When the 57Fe Mössbauer spectrum of NbMnFeSi [F-43m] is calculated with r2SCAN meta-GGA, the Fe IS vs. α-Fe is 0.15 mm/s and the quadrupole splitting (QS) at the Fe site is 0.00 mm/s.
When the 57Fe Mössbauer spectrum of FeAsP [Pmn2_1] is calculated with r2SCAN meta-GGA, the Fe IS vs. α-Fe is 0.14 mm/s, the quadrupole splitting (QS) at the Fe site is 1.94 mm/s, the zz component of the Fe electric-field-gradient tensor in its principal axis system is 10.2 ×10²¹ V/m² and the electric field gradient asymmetry η at the iron nucleus is 0.96.
When the 57Fe Mössbauer spectrum of FeKP [P4/nmm] is calculated with r2SCAN+rVV10, the Fe IS vs. α-Fe is 0.24 mm/s, the quadrupole splitting (QS) at the Fe site is 0.53 mm/s, the zz component of the Fe electric-field-gradient tensor in its principal axis system is 3.16 ×10²¹ V/m², the electric field gradient asymmetry η at the iron nucleus is 0.08 and the spin moment projected onto the Fe atomic sphere is 2.59 Bohr magnetons.
When the 57Fe Mössbauer spectrum of AlRuFeV [F-43m] is calculated with r2SCAN meta-GGA, the Fe IS vs. α-Fe is 0.12 mm/s and the quadrupole splitting (QS) at the Fe site is 0.00 mm/s.